## aqueous-phase ligand substitution step [TiO(OH)₄]²⁻ + C₇H₆O₃ ⇄ [Ti(C₇H₄O₃)(OH)₄]²⁻ + H₂O, ligand, in any protonation state: salicylate
LC-ωPBE-D3(BJ)/SMD//B3LYP-D4 with no outer waters results
remark: not checked against measurements, and ωB97M-V/SMD's mean absolute error on binding constants is 9.3 log units
log K at 25 °C: 12.0

## α-quartz SiO2 (space group P3221), vacancy of O next to a vacancy of O, net spin 0 μB at charge +2 and 1 μB at charge +1
DFT-HSE06 results
remark: one charge is never the lowest (negative U); an unsure charge correction; such values missed their lab check
0 K emission peak width (FWHM) for capture of a VBM hole by the +1 charge state: 0.66 eV

## HfC (hafnium carbide) (space group #225), Ga diffusion via vacancies, Hf-substitutional, in a pair with V_Hf, rich limits at Δμi = 0 or zero vacancy formation energy, whichever is reached first, without other compounds
RPBE on r2SCAN geometries results
remark: the same calculation in r2SCAN missed its lab check; a lower resting form isn't counted; a lower path may be missing; diffusion in real samples may be far faster
activation energy of diffusion with equilibrium vacancies, Hf-rich: 10.07 eV
activation energy of diffusion with equilibrium vacancies, C-rich: 8.95 eV

## Zn_Si near the a-SiO₂/a-InGaZnO₄ interface, 0.5 Å from interface 2 in a-SiO₂, coordinated by 4 O
DFT-HSE06 results
remark: one site in one model; includes a wider rearrangement of the stack; involves a charge at which the stack's own anions bond to each other; not converged with the cell's size; this method missed its lab check; includes rebonding
total mass-weighted displacement, 0/-1: 32.6 amu^½ Å

## hydroxylated monoclinic HfO2(-111), with 2.3 terminal OH and 2.3 bridging OH per nm², band of the antisymmetric Mo-F stretch of F bonded to Mo (mixed with the Mo-O stretch of OH bonded to Hf and Mo; one mode per cell) at the reacting site after the step O-MoF5* + H2O → O-MoF4(OH)* + HF (earlier: MoF6 binds at O-H and loses F as HF), 1.3 nm² cell
rev-vdW-DF2 results
remark: other bonds also changed, which the equation doesn't show; the product may have lower forms
avg. bond length (stretching bonds): 1.885 Å

## zinc-blende GaAs (space group F-43m), Be on Ga's site next to a vacancy of Ga, net spin 3 μB at charge -1 and 2 μB at charge -2, in a metastable form at charge -1
DFT-HSE06 results
remark: the spin is unsure; the pair isn't bound at some charges; such barriers missed their lab check, and real ones can be far lower
Marcus-theory energy barrier to electron capture, initial charge -1: 0.97 eV
Marcus-theory energy barrier to hole capture, initial charge -2: 0.05 eV

## a-InGaO (In:Ga = 3:1), O atom (neighbours In at 2.03 Å (which has 4 O), In at 2.18 Å (5 O), In at 2.20 Å (5 O); 2.93 Å from the defect) at an O vacancy (charge +1; the missing O was bonded to 2 In and 1 Ga; nearest metals Ga at 1.7 Å, In at 2.3 Å, In at 2.4 Å, In at 3.1 Å and Ga at 3.5 Å)
DFT-r2SCAN results
remark: not checked against measurements; a learned potential made the glass; this form is never the stable one in HSE06
¹⁷O isotropic hyperfine coupling constant: -35.9 MHz
¹⁷O hyperfine principal value (smallest in magnitude): -24.9 MHz
intermediate-magnitude principal value of the ¹⁷O hyperfine tensor: -25.6 MHz
¹⁷O hyperfine tensor eigenvalue of greatest magnitude: -57.2 MHz

## pristine (110) facet of W, ordered monolayer of the carboxylic acid C12H25NO2 (R-COOH → RCOO* + ½ H2, R = 11-aminoundecyl), areal density 3.54 nm⁻², 1-molecule supercell
optB88-vdW on rev-vdW-DF2 geometries results
remark: not checked against measurements; noisy by about 0.05 eV
substrate work function before coating: 5.06 eV

## reaction Ru(CH3C(CH2)CC(CH2)CH3)(dmpd)* → Ru(dmpd)* + CH3C(CH2)CC(CH2)CH3* on Ru(10-11), dmpd: 2,4-dimethylpentadienyl
harmonic transition-state theory on rev-vdW-DF2 results
remark: this method missed its lab check on barriers
log10 of the reverse rate constant in s⁻¹ at 300 °C, per site at unit coverages: 1.8

## RhCl(CO)₂* → RhCl(CO)* + CO* on Rh(211) precovered with 5.6 Al atoms/nm², in-plane cell area 1.07 nm²
harmonic transition-state theory on rev-vdW-DF2 results
remark: this method missed its lab check on clean surfaces' barriers; a ligand is bound by another atom than usual; an adsorbed state may be short-lived; it may split as it lands; may be too fast, as any rise to the separated fragments isn't counted
log10 of the rate constant of the forward reaction in s⁻¹ at 200 °C: 12.2
log10 of the rate constant of the forward reaction in s⁻¹ at 300 °C: 12.3
log10 of the rate constant of the forward reaction in s⁻¹ at 400 °C: 12.3

## reaction Hf(N(CH3)2)4(g) + 1/2 Si2H6(g) → HfSi(s) + 4 CH3NCH2(g) + 7/2 H2(g)
RPBE//rev-vdW-DF2 results
remark: this method missed its lab check, putting depositions too far uphill
ZPE-uncorrected reaction energy (electronic energies only): 4.12 eV
ΔG_rxn (200 °C, each gas at 1 bar): -0.36 eV
ΔG_rxn (300 °C, each gas at 1 bar): -1.15 eV
ΔG_rxn (400 °C, each gas at 1 bar): -1.94 eV

## oxygen interstitial (O_i) in amorphous Ga-Zn oxide with Ga:Zn = 5:1, site whose relaxed geometry at charge 0 is a peroxide anion, cation neighbors Ga at 1.92 and 2.02 Å for one O, Zn at 1.99 Å and Ga at 2.05 Å for its partner
DFT-r2SCAN results
remark: a learned potential made the glass; not checked against measurements, and a related check on crystals missed; a single hole may be bound too weakly; one site in one model
effective U parameter (correlation energy): 0.09 eV

## loss of one H atom from adsorbed CH₃CH₂I to the Mo(110) surface, leaving CH₂CH₂I* and H*, at a N(CH₃)₂ precoverage of 4.5 per nm², in-plane cell area 1.12 nm²
harmonic transition-state theory on RPBE//rev-vdW-DF2 results
remark: the layer rearranges into a higher form than its reference, and a lower one may exist; a lower path, on which other bonds change too, may exist; may be too fast, as any rise to the separated fragments isn't counted; a reactant or product has no intact minimum
common logarithm of the reaction probability per surface collision from the gas phase at 300 °C, layer blocking not included: -19.0

## Sb₂Te₃ (antimony telluride), antimony recoil atom, Bi2Te3-type, 6 Te nearest neighbours, 140 atoms, 0 K, lattice fixed at r2SCAN+rVV10, PKA launched about 3° off [0001], 53° away from a bonded neighbour, passing 2.2 Å from the Te atom lying 4.8 Å ahead
r2SCAN molecular dynamics results
remark: not checked against measurements
threshold displacement energy for any permanent damage: 4.19 eV

## a-InZnO (In:Zn = 1:2), O atom (neighbours Zn at 1.92 Å (which has 3 O), Zn at 1.96 Å (4 O), Zn at 2.03 Å (4 O), Zn at 2.06 Å (5 O); 2.75 Å from the defect) at an O vacancy (charge +2; the missing O was bonded to 1 In and 3 Zn; nearest metals In at 2.3 Å, Zn at 2.4 Å, Zn at 2.5 Å, Zn at 2.7 Å and Zn at 3.3 Å), broadening = 1 eV, energy calibrated to expt. ZnO peak
r2SCAN with a full core hole results
remark: not checked against measurements; a learned potential made the glass
σ_peak (O K-edge absorption, 1st of 2 peaks): 1.11 Mb
O K-edge absorption cross section at the 2nd of 2 peaks: 0.58 Mb

## reaction IrCl(CO)3* → IrCl(CO)2* + CO* on Si-terminated IrSi(011) (axes b < a < c) precovered with 7.6 I per nm², in-plane cell area 1.57 nm²
optB88-vdW//rev-vdW-DF2 results
remark: the same calculation in rev-vdW-DF2 missed its lab check on clean surfaces' barriers; no saddle was found on the path; it binds differently on the clean surface
change in energy of the proposed path's highest point on going from the clean to the covered surface, both measured from the gas: 2.77 eV

## (Na, F) co-substituted perovskite SrHfO₃ (1 Na on Sr sites and 1 F on O sites per 8 formula units), lowest-energy configuration found, zero stress, space group Pm
r2SCAN+rVV10 results
remark: not checked against measurements
average distance from Sr to its bonded neighbors: 2.676 Å
smallest nearest-neighbor distance around Sr: 2.490 Å
ECoN(Sr): 8.2
maximum displacement of strontium atoms from their ideal sites: 0.22 Å
average distance from Na to its bonded neighbors: 2.639 Å
smallest nearest-neighbor distance around Na: 2.453 Å

## gaseous SnH3(NHtBu), name: (tert-butylamido)trihydridotin
G0W0@ωB97X-D3(BJ)//ωB97X-D3(BJ) results
remark: not checked against measurements
binding energy of the occupied level numbered 2 from the HOMO, degenerate sets counted once: 11.2 eV
binding energy of the occupied level numbered 3 from the HOMO, degenerate sets counted once: 11.7 eV
binding energy of the occupied level numbered 4 from the HOMO, degenerate sets counted once: 12.1 eV
binding energy of the occupied level numbered 5 from the HOMO, degenerate sets counted once: 12.4 eV
binding energy of the occupied level numbered 6 from the HOMO, degenerate sets counted once: 13.2 eV
binding energy of the occupied level numbered 7 from the HOMO, degenerate sets counted once: 13.2 eV

## interstitial N near the interface of amorphous Al2O3 on amorphous InGa3Zn2O8, 0.7 Å into the amorphous InGa3Zn2O8 from interface 2, bonded to 1 In + 2 O at charge +3, bonded to 1 Ga + 1 O + 2 Zn at charge -1, Fermi level at the VBM of amorphous InGa3Zn2O8, against N2 molecules
DFT-r2SCAN results
remark: one site in one model; includes a wider rearrangement of the stack; not converged with the cell's size; not checked against measurements
defect formation energy E_f for q = +3: -0.43 eV

## ordered Ga₀.₂₅Al₀.₇₅P (space group #215), P-site Si (Si(P)), chemically ordered alloy, elemental reservoirs (Δμi = 0 for all species)
rev-vdW-DF2 with HSE06 band edges results
remark: not checked against measurements
energy of defect formation with the Fermi level at the gap centre: 2.17 eV
equilibrium charge state for a mid-gap Fermi level: -1 e

## the gas-phase oxidative addition CuCl + HBr → CuHBrCl
ωB97X-D3(BJ) results
Δ‡S at 298 K and 1 bar (triplet path, vs. separated reactants): -97.0 J/(mol K)
zero-point energy contribution to the activation enthalpy relative to the separated reactants on the triplet pathway: -2.7 kJ/mol

## H interstitial near the Ge(001) interface with GeO₂, amorphous GeO₂ layer, 0.3 Å away from interface 2, bonded to 1 oxygen when the charge is +1 and to 1 germanium when it is -1
DFT-r2SCAN results
remark: one site in one model; a metastable level in HSE06; its rebonding leaves an atom further out short of a bond; the same calculation in HSE06 missed its lab check
(0/-1) charge transition level above the Ge VBM: 0.17 eV

## amorphous In-Ga-Zn oxide (In:Ga:Zn = 1:2:1), In atom (bonded to 5 O; 3.73 Å from the defect) at an O vacancy holding two H (charge +2; as one H on metal and a hydroxyl; the missing O was bonded to 2 In, 1 Ga and 1 Zn; nearest metals Zn at 2.0 Å, In at 2.2 Å, In at 2.3 Å, Ga at 2.5 Å and In at 3.4 Å)
LAK on r2SCAN geometries results
remark: such values missed their lab check, which had only other elements; a learned potential made the glass
C_Q (e²qQ/h) of ¹¹⁵In: 408 MHz

## amorphous Ga-Zn oxide (Ga:Zn = 1:2), O atom (bonded to 1 Ga and 2 Zn; 3.13 Å from the defect) at an O vacancy (charge 0; the missing O was bonded to 1 Ga and 2 Zn; nearest metals Zn at 1.3 Å, Ga at 1.6 Å, Zn at 2.2 Å, Zn at 3.4 Å and Ga at 3.4 Å)
LAK on r2SCAN geometries results
remark: such values missed their lab check; a learned potential made the glass
¹⁷O quadrupolar coupling constant C_Q: 4.10 MHz

## TiSi (titanium monosilicide) (space group #62), freestanding 1.3-nm-thick (100)-oriented thin film, 16-atomic-layer slab, both surfaces Ti-terminated, unrelaxed spacing of 0.86 Å to the subsurface Si layer, T = 300 K, transport along [010]
RPBE on rescaled r2SCAN geometries results
remark: not checked against measurements; very sensitive to the Fermi level
σ/σ_bulk (same constant τ): 0.260

## reaction Hf(CH2)(CH3)Cp2* → Hf(CH3)Cp2* + CH2* on Hf/N-terminated HfN(100)
optB88-vdW//rev-vdW-DF2 results
remark: this method puts whole depositions too far uphill
ΔrE for separately adsorbed species: 0.37 eV

## In-site-doped In₂O₃ (Ia-3) with [Zr]/([Zr] + [In]) = 1.56% (4.8×10²⁰ cm⁻³), periodically repeated neutral dopants, site with 6 O neighbors and point symmetry 2, r2SCAN lattice constants of the pristine host, no SOC
DFT-r2SCAN results
remark: the same calculation in HSE06 missed its lab check; another form is close in energy, and other methods may prefer it
Fermi level relative to the valence band maximum: 2.519 eV
doping-induced increase in optical bandgap: 0.881 eV
conduction-electron optical mass m_opt: 0.334 m₀
unscreened plasma frequency: 1.40 eV

## the gas-phase dissociative ionization e⁻ + In(NH2)(NHtBu)2 → In(NH2)(NHtBu) + NHtBu⁺ (rearranged) + 2 e⁻
PBE0-D3(BJ)//ωB97X-D3(BJ) results
remark: not checked against measurements
thermochemical reaction threshold ΔE(0 K): 7.58 eV

## Ni₂Al₃ (space group #164), K diffusion via vacancies, substituting for Al, as a complex with a vacant Al site
PBEsol on r2SCAN geometries results
remark: the same calculation in r2SCAN missed its lab check; an upper bound
Q at fixed vacancy concentration: -0.05 eV

## amorphous In-Ga oxide (In:Ga = 1:5), O atom (bonded to 1 In and 2 Ga; 2.86 Å from the defect) at an O vacancy with one H 2.8 Å away (charge -1; as H on metal; the missing O was bonded to 3 Ga; the metals nearest to the vacant site are Ga at 1.5 Å, Ga at 1.7 Å, Ga at 2.2 Å, Ga at 3.2 Å and Ga at 3.3 Å)
DFT-r2SCAN results
remark: not checked against measurements; a learned potential made the glass; metals trap two of the electrons, and in HSE06 such forms are almost never as stable as charge +1; without the cell's charged background, about 0.2 eV higher per unit of positive charge; with the core hole its sign may differ
initial-state O 1s core-level binding energy shift relative to the O average in the defect-free film: 0.11 eV
initial-state O 1s core-level binding energy shift relative to the same atom in the defect-free structure: -0.04 eV

## GeSe₂ in non-crystalline form, one NH3 molecule, in the limiting constriction of one cell, whose centre lies 2.26 Å from the nearest atom of the undistorted network, shortest contact 2.66 Å for H···Se
PBE0-D3(BJ) on r2SCAN+rVV10 geometries results
remark: not checked against measurements; a learned potential made the glass; one of the path's saddles is unconfirmed, so the barrier may be too low; a lower path may be missing
activation energy for permeation, from the gas phase to the top of the easiest path through the glass: 0.23 eV
percolation barrier for diffusion through the glass, measured from the deepest site: 1.24 eV

## polar o-phase (Pca21) Hf₀.₅Zr₀.₅O₂ (111) layer between two grounded Pt (111) contacts, 6 cation planes thick, ordered alloy, fcc Pt strained to fit the film, abrupt single-domain model, polarization counted from cubic fluorite, with 1/2 O added and 1/2 H added for each outermost cation at its top interface, polarized toward the top interface, at the interface that the polarization points toward
r2SCAN+rVV10 results
remark: not checked against measurements; an electrode reconstructed; the film reconstructed here
out-of-plane separation Δz between the film's outermost cations and the electrode's terminating plane: 3.32 Å
out-of-plane buckling of the electrode's atomic layer adjacent to the film: 0.29 Å
Bader charge per unit area of the electrode half nearer the interface: 0.50 e/nm²
mean Bader charge on the outermost hydrogen atoms of the film: 0.59 e
mean Bader charge on the outermost oxygen atoms of the film: -1.25 e
height of the film's outermost H atom relative to its last cation plane: 1.65 Å